| compound | symmetry | theory | remark | result |
|---|---|---|---|---|
| Ca2Pt4P3 | I-4m2 | r²SCAN | - | dNN(Pt–P) 2.28 Å; dNN(Ca–P) 3.08 Å |
| tetragonal HfTaMnRu | P4mm, no. 99 | r²SCAN | - | Vzz(Hf) -1.33 ×10²¹ V/m²; asymmetry parameter η of the Hf EFG tensor 0.00; absolute value of eQV_zz/h at the hafnium nucleus 108 MHz; max. NQR freq. (Hf) 23.2 MHz; Vzz(Mn) 1.00 ×10²¹ V/m²; asymmetry parameter η of the Mn EFG tensor 0.00 |
| monoclinic Sc4CBr4Cl | C2/m, no. 12 | r2SCAN+rVV10 | - | Cl 3p PDOS per atom integrated over occupied states 5.6; barycentre of the filled part of the Cl 3p band referenced to the Fermi energy -5.79 eV |
| trigonal Sr4Rh2TiO9 | P321, no. 150 | r2SCAN shifted to the HSE06 gap | - | refractive index in the long-wavelength limit 2.14; high-frequency dielectric constant 4.59; optical constant n at 589 nm 2.21; long-wavelength Δn 0.276; optical birefringence at 589 nm 0.330; reciprocal dispersive power 22 |
| rhombohedral FeV3S6 | R-3, no. 148 | r2SCAN+SOC | - | MCA constant -0.28 MJ/m³; E_MAE -0.076 meV per magnetic atom; spin-only saturation magnetization μ₀M_s 0.07 T |
| LaTi2Al20 | Fd-3m | r²SCAN | metallic, and in good metals electrons carry most of the heat | ratio of bulk to shear moduli (K/G) 1.36; longitudinal elastic wave velocity (vl) 7.49 km s⁻¹; transverse sound velocity 4.57 km s⁻¹; Debye sound velocity vD 5.04 km s⁻¹; Debye temperature θD 583 K; κ_min 1.4 W m-1 K-1 |
| orthorhombic Ac2(CN2)NI | Cmmm, no. 65 | r²SCAN | - | splitting of the top two valence bands 0.43 eV |
| La2Cu4AsP3 | P-4m2 | r²SCAN | - | orbital-resolved DOS at EF for La 5d (eV⁻¹ per La atom) 0.19; orbital-resolved DOS at EF for La 4f (eV⁻¹ per La atom) 0.10; orbital-resolved DOS at EF for Cu 3d (eV⁻¹ per Cu atom) 0.049; orbital-resolved DOS at EF for As 4s (eV⁻¹ per As atom) 0.027; orbital-resolved DOS at EF for As 4p (eV⁻¹ per As atom) 0.28; orbital-resolved DOS at EF for P 3p (eV⁻¹ per P atom) 0.14 |
| orthorhombic CsCdPuS3 | Cmcm, no. 63 | r2SCAN+rVV10 | - | average partial charge on cesium by Bader partitioning 0.82 e; average partial charge on cadmium by Bader partitioning 0.78 e; average partial charge on plutonium by Bader partitioning 1.81 e; average partial charge on sulfur by Bader partitioning -1.14 e |
| tetragonal Ag2InGeS4 | I-4, no. 82 | r²SCAN | - | wavelength of the reflectance dip 470 nm; R_min at the reflectivity dip 21 % |
| tetragonal Sr2AgIn3Ga4 | P-4m2, no. 115 | r²SCAN | - | electronic density of states at the Fermi level N(EF) 0.30 per eV per atom |
| monoclinic C15H11I2MnN3 | C2/c, no. 15 | r2SCAN+rVV10 | - | average Bader volume per Mn atom 13.2 Å³; average Bader volume per C atom 10.3 Å³; average Bader volume per N atom 13.6 Å³; average Bader volume per H atom 6.4 Å³; average Bader volume per I atom 53.5 Å³ |
| monoclinic Rb3NpPu2Te6 | C2/m, no. 12 | HSE | - | theoretical energy band gap 2.00 eV |
| CdInCrS4 | Imma | r²SCAN | - | band center ε_3d − E_VBM of occupied Cr states -1.86 eV; S 3p PDOS per atom integrated over occupied states 4.8; band center ε_3p − E_VBM of occupied S states -2.33 eV |
| rhombohedral Ba3PrInS6 | R-3c, no. 167 | r2SCAN+rVV10 | - | average volume per atom 27.2 Å³ per atom |
| monoclinic Pd5Pt2Cu5 | C2/m, no. 12 | r²SCAN | - | reflectivity at 450 nm 58 %; reflectivity at 550 nm 63 %; reflectivity at 633 nm 66 %; reflectivity at 650 nm 67 % |
| La2MgSn8 | P4/mmm | r²SCAN | - | electronic density of states at the Fermi level N(EF) 0.50 per eV per atom |
| monoclinic MgVF6 | C2/m, no. 12 | r2SCAN+U | - | Js 0.11 T |
| cubic ordered Mg0.75Hg0.25S | P-43m, no. 215 | r²SCAN | - | splitting of the top two valence bands 0.00 eV |
| orthorhombic Mg3Pd | Pnma, no. 62 | r²SCAN | - | Vzz(Pd) 2.95 ×10²¹ V/m²; asymmetry parameter η of the Pd EFG tensor 0.43; absolute value of eQV_zz/h at the palladium nucleus 47.1 MHz; max. NQR freq. (Pd) 13.7 MHz |
| K2USb2Se6 | C2/m | r2SCAN+rVV10 | - | formation enthalpy -1.00 eV per atom |
| TiPtZn | Cmcm | r²SCAN | - | DOS at the Fermi level (SOC included) 0.42 per eV per atom; atomization energy per atom with SOC 4.54 eV per atom |
| triclinic KCu2TiCl8 | P-1, no. 2 | r2SCAN+U+rVV10 | - | average volume per atom 24.5 Å³ per atom |
| monoclinic Ac2MnScS6 | P21/c, no. 14 | r²SCAN | - | average volume per atom 23.1 Å³ per atom |